DFT results

- Si (Fd-3m), cleavage through a sheet of N on Si sites in the (111) plane, 1.95 N per nm² or 1 per 4 primitive cells of the plane, neutral cell, cut between atomic planes 2.36 Å apart, with N on the relaxed surface after cleaving: r²SCAN (remark: may depend on the slab's thickness; may be a surface state) vacuum-referenced binding energy of the highest occupied state of the N-bearing face 4.86 eV